Calculated properties

Q: What does HSE06 ΔSCF on r²SCAN+rVV10 geometries give for a Hf atom (in Cl2HfO; bonded to O and 2 Cl, and to 2 O of the surface) of the adsorbed product of the step O-HfCl3* + O → O-HfOCl2* + Cl (earlier: HfCl4 binds at O-H and loses Cl as HCl) on α-cristobalite SiO<sub>2</sub>(101) surface with 4.9 single silanol groups per nm² (coverage 0.61 per nm²) (remark: its lab check passed, but had no case like this; its calibration, in a metal, may not carry over; the product may have lower forms; less sure, as electrons probably drifted into a level that the hole pulls down; less sure for a transition metal in a compound)?
A: The binding energy E<sub>b</sub> of the hafnium 4f7/2 level with respect to the vacuum level of the surface without adsorbates (calibrated to one measured line) is 23.15 eV.

Task: estimate the optB88-vdW//r²SCAN+rVV10 result for the reaction RuCpEt(CO)2 → C9H9O2Ru* + H* (by C-H scission; RuCpEt(CO)2 = dicarbonyl(cyclopentadienyl)(ethyl)ruthenium) at a full inhibitor layer of aniline (bound by aniline → C6H6N* + ½ H2; 1.9 per nm²) on bare (0001) face of ruthenium (1.57 nm² cell) (remark: not checked against measurements; a higher saddle may lie on the way; an unconfirmed saddle).
Answer: saddle-point energy relative to the isolated reactants -0.85 eV, activation energy from the adsorbed state 0.59 eV and increase in TS energy caused by the inhibitor, relative to the uninhibited surface, each at its best site 1.38 eV

Q: What does PBE0-D3(BJ)/SMD//B3LYP-D4 give for H<sub>2</sub>O + Zn(OH)(OGa(OH)<sub>2</sub>(H<sub>2</sub>O))(H<sub>2</sub>O)<sub>2</sub> = Ga(OH)<sub>3</sub>(H<sub>2</sub>O) + Zn(OH)<sub>2</sub>(H<sub>2</sub>O)<sub>2</sub> (aqueous, left to right) (undissociated molecules at 1 mol/L in pure water, no explicit solvent) (remark: checked against only a few measurements)?
A: The Gibbs free energy change for the reaction at 25 °C is 70.6 kJ mol⁻¹.

Task: estimate the TASK result for amorphous InGaZnO4 (cooled at 270 K/ps) (remark: a learned potential made the glass; not checked against measurements).
Answer: average effective electron mass 0.300 m_0

Task: estimate the detailed balance with unit sticking on optB88-vdW//rev-vdW-DF2 result for CH<sub>4</sub> on the (110) surface of molybdenum (remark: the same calculation in rev-vdW-DF2 missed its lab check on binding energies).
Answer: common logarithm of the desorption rate coefficient k<sub>des</sub> in s⁻¹ at 200 °C 10.8, common logarithm of the desorption rate coefficient k<sub>des</sub> in s⁻¹ at 300 °C 10.9 and common logarithm of the desorption rate coefficient k<sub>des</sub> in s⁻¹ at 400 °C 11.0

Task: estimate the scalar-relativistic MP2 result for a two-atom system of uncharged Ru and Pt in free space (lowest electronic state found, spin-unrestricted) (remark: unlike r2SCAN's).
Answer: number of excess majority-spin electrons at a distance of 1.4 Å 0.00 and number of excess majority-spin electrons at a distance of 1.8 Å 2

Q: What does optB88-vdW//rev-vdW-DF2 give for NiP<sub>3</sub> in Im-3 (remark: not checked against measurements)?
A: The enthalpy of formation at 298 K from solid Ni and black phosphorus (harmonic approximation) is -0.291 eV per atom.

Q: What does HSE06 give for a Co substitutional on In (Co<sub>In</sub>) in bixbyite In<sub>2</sub>O<sub>3</sub> in Ia-3 (charge 0, spin 2, on the In site with 6 O at a mean 2.18 Å, about S6 symmetry, nucleus: In with 6 O at 2.13 to 2.23 Å, 3.31 Å from the atom with the most spin, mean of 6 alike)?
A: The ¹¹⁵In nuclear quadrupole coupling constant is 115 MHz, the electric field gradient asymmetry parameter is 0.85 and the Voronoi atomic spin population ρ is 0.001 electrons.